Formula & Space group & Method & Frequency of the lowest Γ-point optical mode (negative values denote imaginary frequencies) [cm^-1] \\
\hline
Ag1 Al1 Cd2 Te4 & I-42m & PET-MAD-S 1.6+D3(BJ) (machine-learned potential) & 29.95 \\